Simulation summary

We ran r²SCAN on a Zn atom (bonded to 4 O at 1.93 to 2.01 Å) in amorphous indium gallium zinc oxide with an atomic ratio of In:Ga:Zn = 5:1:6 (non-defective cell, melt-quench realization 7) (remark: such values missed their lab check; a learned potential made the glass) and found that its ⁶⁷Zn quadrupolar coupling constant C_Q is -10.3 MHz and its EFG asymmetry parameter η is 0.54.
When a Zn atom (bonded to 5 O at 1.94 to 2.23 Å) in amorphous Ga-Zn-O with Ga:Zn = 1:2 (non-defective cell, melt-quench realization 4) is calculated with r²SCAN (remark: such values missed their lab check; a learned potential made the glass), the ⁶⁷Zn quadrupolar coupling constant C_Q is 28.1 MHz and the EFG asymmetry parameter η is 0.51.
We ran HSE06 on r2SCAN geometries on a Zn atom (bonded to 4 O at 1.94 to 2.08 Å) in amorphous In-Zn oxide (In:Zn = 1:5) (defect-free, quenched sample 5) (remark: such values missed their lab check; a learned potential made the glass; the sign means little, as η is near 1) and found that its ⁶⁷Zn quadrupolar coupling constant C_Q is 15.9 MHz.
We ran LAK on r2SCAN geometries on a Zn atom (bonded to 4 O; 3.83 Å from the defect) at an O vacancy (charge +2; the missing O was bonded to 2 In and 1 Zn; nearest metals In at 2.4 Å, In at 2.4 Å, Zn at 2.7 Å, Zn at 3.0 Å and Zn at 3.4 Å) in amorphous In-Zn-O with In:Zn = 1:3 (remark: such values missed their lab check; a learned potential made the glass) and found that its ⁶⁷Zn quadrupolar coupling constant C_Q is -32.3 MHz.
When a Zn atom (bonded to 4 O at 1.92 to 2.03 Å) in amorphous Ga-Zn-O with Ga:Zn = 1:5 (non-defective cell, melt-quench realization 4) is calculated with HSE06 on r2SCAN geometries (remark: such values missed their lab check; a learned potential made the glass), the ⁶⁷Zn quadrupolar coupling constant C_Q is 16.3 MHz.
We ran r²SCAN on a Zn atom (bonded to 5 O; to 4 O without the defect; 2.51 Å from the defect) at interstitial H (charge -1; as a hydroxyl; nearest metals Zn at 2.5 Å, Zn at 2.7 Å, In at 2.8 Å, In at 2.8 Å and In at 3.0 Å) in amorphous In-Zn-O with In:Zn = 1:1 (remark: such values missed their lab check; a learned potential made the glass; it may ionize in a larger cell; metals trap two of the electrons, and in HSE06 such forms are almost never as stable as charge +1) and found that its ⁶⁷Zn quadrupolar coupling constant C_Q is 16.3 MHz and its EFG asymmetry parameter η is 0.79.
We ran LAK on r2SCAN geometries on a Zn atom (bonded to 3 O; to 4 O without the defect; 3.65 Å from the defect) at interstitial H (charge -1; as H on metal; nearest metals Ga at 1.5 Å, Zn at 2.2 Å, Ga at 2.7 Å, Ga at 3.2 Å and Zn at 3.7 Å) in amorphous Ga-Zn-O with Ga:Zn = 2:1 (remark: such values missed their lab check; a learned potential made the glass; usually not the lowest form at this charge) and found that its ⁶⁷Zn quadrupolar coupling constant C_Q is 49.7 MHz.
When a Zn atom (bonded to 4 O; 3.96 Å from the defect) at an O vacancy (charge 0; the missing O was bonded to 2 Ga and 1 Zn; nearest metals Ga at 1.4 Å, Zn at 1.9 Å, Ga at 2.0 Å, Ga at 3.3 Å and Ga at 3.4 Å) in amorphous Ga-Zn-O with Ga:Zn = 1:1 is calculated with LAK on r2SCAN geometries (remark: such values missed their lab check; a learned potential made the glass), the ⁶⁷Zn quadrupolar coupling constant C_Q is -26.0 MHz.
When a Zn atom (bonded to 4 O and 1 H; to 4 O without the defect; 1.84 Å from the defect) at an O vacancy with one H 3.7 Å away (charge -1; as H on metal; the missing O was bonded to 1 Ga and 3 Zn; the metals nearest to the vacant site are Ga at 1.3 Å, Ga at 1.7 Å, Zn at 2.3 Å, Zn at 3.3 Å and Zn at 3.4 Å) in amorphous indium gallium zinc oxide with an atomic ratio of In:Ga:Zn = 1:3:6 is calculated with LAK on r2SCAN geometries (remark: such values missed their lab check; a learned potential made the glass; metals trap two of the electrons, and in HSE06 such forms are almost never as stable as charge +1), the ⁶⁷Zn quadrupolar coupling constant C_Q is 24.0 MHz.
We ran r²SCAN on a Zn atom (bonded to 5 O; 3.72 Å from the defect) at interstitial H (charge -1; as H on metal; nearest metals Zn at 1.9 Å, In at 1.9 Å, Zn at 2.1 Å, Zn at 2.2 Å and In at 3.4 Å) in amorphous indium gallium zinc oxide with an atomic ratio of In:Ga:Zn = 2:1:3 (remark: such values missed their lab check; a learned potential made the glass; usually not the lowest form at this charge; includes a lasting rearrangement of the glass) and found that its ⁶⁷Zn quadrupolar coupling constant C_Q is 17.5 MHz and its EFG asymmetry parameter η is 0.28.
When a Zn atom (bonded to 4 O; 3.63 Å from the defect) at interstitial H (charge -1; as H on metal; nearest metals In at 1.8 Å, In at 1.9 Å, Zn at 2.9 Å, In at 3.0 Å and In at 3.2 Å) in amorphous In-Zn-O with In:Zn = 2:1 is calculated with LAK on r2SCAN geometries (remark: such values missed their lab check; a learned potential made the glass; usually not the lowest form at this charge), the ⁶⁷Zn quadrupolar coupling constant C_Q is 20.0 MHz.
We ran HSE06 on r2SCAN geometries on a Zn atom (bonded to 4 O; 3.83 Å from the defect) at interstitial H (charge -1; as H on metal; nearest metals Zn at 1.8 Å, In at 1.9 Å, In at 2.3 Å, Zn at 2.8 Å and Zn at 3.2 Å) in amorphous In-Zn-O with In:Zn = 1:2 (remark: such values missed their lab check; a learned potential made the glass; usually not the lowest form at this charge; includes a lasting rearrangement of the glass; the sign means little, as η is near 1) and found that its ⁶⁷Zn quadrupolar coupling constant C_Q is -10.0 MHz.
We ran HSE06 on r2SCAN geometries on a Zn atom (bonded to 4 O; 3.42 Å from the defect) at an O vacancy holding one H (charge +1; as H on metal; the missing O was bonded to 1 In and 2 Zn; nearest metals Zn at 1.7 Å, Zn at 1.7 Å, Zn at 2.8 Å, In at 3.0 Å and In at 3.3 Å) in amorphous indium gallium zinc oxide with an atomic ratio of In:Ga:Zn = 1:1:4 (remark: such values missed their lab check; a learned potential made the glass; includes a lasting rearrangement of the glass) and found that its ⁶⁷Zn quadrupolar coupling constant C_Q is 16.9 MHz.